With dielectric-dependent range-separated hybrid r²SCAN, we obtain for a single-atom In adsorbate on free-standing penta-PdSe2 monolayer (remark: such values missed their lab check) a (+1/0) charge transition level above the VBM of 1.47 eV, a (+1/0) charge transition level below the CBM of 1.34 eV, a vacuum-aligned ε(+1/0) of -4.83 eV, a (0/-1) charge transition level above the VBM of 2.08 eV, a (0/-1) charge transition level below the CBM of 0.72 eV and a vacuum-aligned ε(0/-1) of -4.22 eV. Calculations on a Ru dopant on a Zn site in zincite (ZnO) (total magnetic moment 1 μB for q = +3 and 0 μB for q = +2) with r2SCAN (remark: one charge would lose its carrier to a band; this method missed its lab check) yield a (+3/+2) charge transition level above the VBM of -0.31 eV and a (+3/+2) charge transition level below the CBM of 1.57 eV.